Within r²SCAN, HfNi2Pt (Cmcm) is found to have a volume of 14 Å3/atom.

Within r²SCAN, tetragonal RbIF8 (P4/nmm) is found to have a theoretical minimum direct band gap with spin-orbit coupling of 2.50 eV.